Simulation summary

At the PBEsol level, LaYTl<sub>2</sub>S<sub>4</sub> in #10 ((001) biaxial strain, ε<sub>∥</sub> = +2.4%, ε<sub>⊥</sub> = 0) (remark: without LO-TO splitting) shows a highest zone-center phonon frequency of 251 cm-1.
At the r2SCAN level, HgNi in #221 (-1.5% (001) biaxial strain) shows a lowest optical phonon at the zone centre (negative if imaginary) of 173.0 cm⁻¹.
According to LDA, MgCd2ZnSe4 in R3m has a formation energy of -0.7 eV/atom.
According to r2SCAN, HfPt2Ga in P63/mmc has a density of 15.59 g/cm³, a mean distance to the nearest neighbour of 2.644 Å, a lattice constant a of 4.271 Å, a lattice constant c of 8.606 Å and a mean distance from the Hf site to its 8 nearest neighbours of 2.851 Å.
At the r2SCAN level, BaPbBO<sub>3</sub>Br in #143 (+2.4% (0001) biaxial strain) (remark: without LO-TO splitting) shows a highest zone-center phonon frequency of 1194 cm-1.
According to LDA, Cs<sub>2</sub>PbF<sub>6</sub> in #164 has a hole mass (harmonic mean over directions) of 5.000 m_e, a shear modulus (Hill average) of 14.95 GPa, a Young's modulus (Hill average) of 39.14 GPa, an elastic constant C11 of 55.01 GPa and an elastic constant C12 of 26.79 GPa.
At the HSE06 level, CaSnSSe in #25 shows a formation energy of -1.3 eV/atom.
According to PET-OMat-S (machine-learned potential), Ta<sub>2</sub>Cu in #139 has a volume of 16 Å³/atom.
According to HSE06, FeCuB2 in Imm2 has a computed band gap of 0.0 eV.
According to MACE-MPA-0 (machine-learned potential), Ta<sub>2</sub>V<sub>3</sub>Mn in #166 has a volume of 15 Å³/atom.
At the r2SCAN level, NbMnRu<sub>2</sub> in #123 shows a lattice constant a of 4.301 Å, a lattice constant c of 3.179 Å, a density of 9.883 g/cm³ and a mean distance to the nearest neighbour of 2.674 Å.
According to PET-OMat-S (machine-learned potential), Cu2InGaSe2S2 in Fmm2 has a volume of 22 Å³/atom.